DFT results

We ran r²SCAN+rVV10 on KTlBi2Te4 (No. 166) and found that its formation energy is -0.54 eV/atom.

We ran r2SCAN on K2LaC6S2 (P-3m1) and found that its formation energy is -0.84 eV/atom.

We ran r2SCAN on Hf3Ta2C5 (Immm) and found that its formation energy is -0.96 eV/atom.

When HfTiTe (P4/nmm) is calculated with r²SCAN+D4, the formation energy is -0.56 eV/atom.

We ran r²SCAN+rVV10 on PbGeTeS (No. 160) and found that its formation energy is -0.31 eV/atom.

When Pb5SeS4 (No. 87) is calculated with r2SCAN, the formation energy is -0.66 eV/atom.

We ran r²SCAN+D4 on HfSe (P4/nmm) and found that its formation energy is -1.20 eV/atom.

We ran r2SCAN on Cu3Sn (No. 139) and found that its formation energy is 0.07 eV/atom. In experiments on Cu3Sn (ε), the formation enthalpy is -31 kJ/mol, or -0.081 eV/atom (298 K).

When NaCuSb2 (No. 33) is calculated with HSE06, the formation energy is -0.18 eV/atom.

We ran r2SCAN on Ni3Pd5 (No. 123) and found that its formation energy is 0.00 eV/atom.

When Mg3Hg (No. 221) is calculated with r2SCAN, the formation energy is -0.15 eV/atom. Measurements on Mg3Hg (phase not stated) find a formation enthalpy of -84.5 kJ/mol (298 K, Knudsen effusion mass spectrometry).

When Cd2Te3Br4 (No. 164) is calculated with r²SCAN+D4, the formation energy is -0.66 eV/atom.